| Crystal | Case | Theory | Remark | Result |
|---|---|---|---|---|
| a-HfO2 with 6.7 surface OH sites per nm² | loss peak (mostly the O-H stretch of hydrogen-bonded OH bonded to two Hf) in the infrared difference spectrum (after less before, reacting groups only, field normal to the surface, 20 cm-1 line width) of the step O-HfCl3* + H2O → O-HfCl2(OH)* + HCl (earlier: HfCl4 binds at O-H and loses Cl as HCl), cell area 1.2 nm² | r2SCAN+rVV10 | not checked against measurements; one small patch, and a learned potential made the glass; the product may have lower forms | loss of infrared intensity per cell, expressed as that of a single line of equal height 290 km/mol |
| Ge3≡Ge• dangling bond near the SiO2/Ge(001) interface | 1.1 Å into the Ge from interface 2, total charge 0, reaction: Ge• + H2O → Ge-OH + H | LC-ωPBE | one path at one site in one model; the released atom ends up bonded, not free; not checked against measurements | reaction energy, ΔE 0.98 eV |
| a-HfO2/ML-WS2 | Hf atom (bonded to 6 O at 2.05 to 2.23 Å; 2.4 Å from the defect's centre; 5.6 Å into the amorphous HfO2 from the interface) at an O vacancy (charge +2; 6.2 Å into the amorphous HfO2 from the interface) in a stack | r2SCAN ΔSCF on HSE06+D3(BJ) geometries | atoms' shifts narrowly missed their lab check; one small model of the interface; includes a wider rearrangement of the stack; the frozen core made Hf's shifts 21% too large in test molecules | ΔEB(Hf 4f) relative to the same atom in the defect-free system 0.75 eV |
| a-In–Ga–Zn–O with cation ratio In:Ga:Zn = 3:2:1 | O atom (bonded to 1 In, 2 Ga and 1 Zn; 2.46 Å from the defect) at an O vacancy holding one H (charge -1; as H on metal; the missing O was bonded to 2 In, 1 Ga and 1 Zn; nearest metals Ga at 1.9 Å, Zn at 2.1 Å, In at 2.2 Å, In at 2.4 Å and In at 3.6 Å) | DFT-r2SCAN | such values missed their lab check; a learned potential made the glass; it may ionize in a larger cell; metals trap two of the electrons, and in HSE06 such forms are almost never as stable as charge +1 | nuclear quadrupole coupling constant C_Q of ¹⁷O -2.25 MHz; asymmetry parameter of the nuclear quadrupole interaction 0.78 |
| amorphous In-Ga mixed oxide with a molar In-to-Ga ratio of 1:1 | Ga atom (bonded to 5 O; 3.75 Å from the defect) at an O vacancy with one H 4.3 Å away (charge -1; as H on metal; the missing O was bonded to 1 In and 2 Ga; the metals nearest to the vacant site are Ga at 1.6 Å, Ga at 1.7 Å, In at 1.8 Å, Ga at 2.7 Å and Ga at 4.2 Å) | DFT-r2SCAN | not checked against measurements; a learned potential made the glass; metals trap two of the electrons, and in HSE06 such forms are almost never as stable as charge +1; without the cell's charged background, about 0.2 eV higher per unit of positive charge; with the core hole its sign may differ | initial-state Ga 1s core-level binding energy shift relative to the Ga average in the defect-free film -0.03 eV; Ga 1s BE shift (initial state only, same atom, defective minus pristine) 0.06 eV |
| gas-phase abstraction MoHCp(CO)3 + Cl → MoCp(CO)3 + HCl | - | r2SCAN-D4//ωB97X-D3(BJ) | the same calculation in ωB97M-V missed its lab check on transition metals' reaction enthalpies | enthalpy change of the reaction at 298 K -147.1 kJ mol⁻¹ |
| an N vacancy with added F near the interface of Si3N4 on the polar faces of GaN | 1.4 Å into the amorphous Si3N4 from interface 2, the N face, (000-1), of GaN against Si3N4 | DFT-r2SCAN | one site in one model; not checked against measurements | F passivation (binding) energy vs. interstitial F at 4.7 Å depth in amorphous Si3N4, EF − EV = 0 in GaN, positive if bound 3.89 eV; binding energy of F relative to an interstitial F 4.7 Å into the amorphous Si3N4, EF at the GaN midgap (positive = bound) 1.52 eV; F binding energy (positive if bound) relative to interstitial F 4.7 Å into amorphous Si3N4, Fermi level at the CBM of GaN 0.90 eV |
| 4H-SiC | complex formed by vanadium incorporated on the Si sublattice and a F interstitial defect, 4H polytype, charge -2, spin 1, on the hexagonal site of Si, about Cs symmetry, nucleus: V with 1 F at 1.92 Å and 4 C at 2.03 to 2.09 Å, part of the defect and with the most spin | DFT-HSE06 | transition-metal guests' couplings missed their lab check; the orbital term is left out, and may be large | A_iso(⁵¹V) -75.7 MHz; dipolar ⁵¹V hyperfine coupling T (A∥ = a_iso + 2T) 7.98 MHz |
| SiH3N(CH3)2* → SiH2N(CH3)2* + H* on CoSi(100) (Co/Si-terminated) with 0.6 nm⁻² of preadsorbed 1,4-diisopropyl-1,4-diazabutadiene | 1.56 nm² cell, iPr-dad: 1,4-diisopropyl-1,4-diazabutadiene | harmonic transition-state theory on r2SCAN+rVV10//rev-vdW-DF2 | the same calculation in rev-vdW-DF2 missed its lab check on clean surfaces' barriers; it may split as it lands; the slab's lower magnetic state isn't used; may be too fast, as any rise to the separated fragments isn't counted | log10 of the forward rate constant in s⁻¹ at 200 °C 11.0; log10 of the forward rate constant in s⁻¹ at 300 °C 11.4; log10 of the forward rate constant in s⁻¹ at 400 °C 11.7 |
| C diffusion along the Σ11 symmetric tilt grain boundary of fcc Ag with boundary plane (113) and tilt axis [1-10] | - | DFT-r2SCAN | this method missed its lab check | Em(C_i) along [1-10] 0.77 eV; Em(C_i) along [33-2] 0.95 eV |
| thermal ALD of Pt on Pt(111) from Pt(CH3)3Cp, then N2O | doses: 10 Pa for 2 s then 100 Pa for 10 s, with 5 s purges | a mean-field microkinetic model on rev-vdW-DF2 (worse than guessing on published processes) | this model missed its lab check; the precursor already loosens a ligand as it lands; the model has no sink for the precursor's carbon, so any that stays limits growth; no sign that the precursor is stable; rests on which adsorbates are assumed to crowd each other; the precursor may go on decomposing, so the real window may end far lower; the film may be impure | atomic layer deposition window, upper temperature (scanned 50–400 °C) 400 °C |
| Mo diffusion along the coincidence interface of Ru(0001) with Si-terminated 3C-SiC(111) | 4:3 coincidence cell, rotation angle 30°, SiC strained by 1.4% and 1.4% | RPBE | the same calculation in r2SCAN missed its lab check; an idealized interface | Em of the substitutional Mo–Ru vacancy pair along [2-1-10] 2.24 eV; Em of the substitutional Mo–Ru vacancy pair along [01-10] 2.24 eV |